Calculated properties

We ran HISS on an O vacancy with added N near the interface of amorphous HfO2 on amorphous InGa3Zn2O8 (0.7 Å into the amorphous InGa3Zn2O8 from interface 1) (remark: one site in one model; shallow levels aren't counted; includes a wider rearrangement of the stack; a more oxidized form may be more stable) and found that its lowest-formation-energy charge state with the Fermi level at the valence band edge of amorphous InGa3Zn2O8 is 5 e.

When In_Al point defect close to the interface of amorphous Al2O3 on amorphous InGa3Zn2O8 (0.0 Å into the amorphous InGa3Zn2O8 from interface 2, at a site bonded to 4 O) is calculated with HISS (remark: one site in one model; shallow levels aren't counted), the lowest-formation-energy charge state with the Fermi level at the valence band edge of amorphous InGa3Zn2O8 is 2 e and the thermodynamically stable charge state for EF at the a-InGa3Zn2O8 CBM is 0.00 e.